Simulation summary

## TaTi2LuO8 (space group I-4m2)
DD-r2SCANH results
computed band gap Eg: 5.02 eV

## InTlTe2 (space group I-4m2), at the lattice parameters of CsInTe2
TPSSh results
computed band gap Eg: 0.99 eV
lab value: unstrained InTlTe2 (I4/mcm): band gap = 0.86 eV (indirect)

## ScHg2AgSe4 (space group I-42m)
LDA results
computed band gap Eg: 0.63 eV

## Ga4InAgTe4Se4 (space group P-42m)
HSE06 results
computed band gap Eg: 1.29 eV

## ordered V5In0.5Ga0.5 (space group C2/m), biaxial ε∥ = -1%, (100) plane
HSE06 results
computed band gap Eg: 0.00 eV

## BiLi2NaI6 (space group R3), biaxial ε∥ = +3%, (0001) plane
r²SCAN results
computed band gap Eg: 2.95 eV

## AlB2PAs2 (space group Imm2), uniaxial strain ε = +1% along [010]
PBEsol results
computed band gap Eg: 0.53 eV

## AlLa3C (space group Pm-3m)
HSEsol results
computed band gap Eg: 0.00 eV

## emplectite (BiCuS2), uniaxial strain ε = -2.4% along [001]
sX-LDA results
computed band gap Eg: 1.27 eV
lab value: unstrained BiCuS2 (Pnma): band gap = 1.65 eV

## VMgI4 (space group P2/m)
GW (G0W0 from r2SCAN) results
computed band gap Eg: 2.99 eV

## Mg2CdZnO4 (space group R3m)
HSE06 results
computed band gap Eg: 3.12 eV

## Al2IrPt (space group I-4m2)
r²SCAN results
computed band gap Eg: 0.00 eV

## Mn3Nb2Sc (space group P4/mmm), under 8 GPa pressure
SCAN results
computed band gap Eg: 0.00 eV

## WTiCdO6 (space group P312)
PBEsol results
computed band gap Eg: 2.68 eV

## KLi2F3 (space group Immm)
DD-RSH-CAM results
computed band gap Eg: 13.88 eV

## Zr2N2O (space group I4/mmm)
HSE06 results
computed band gap Eg: 2.71 eV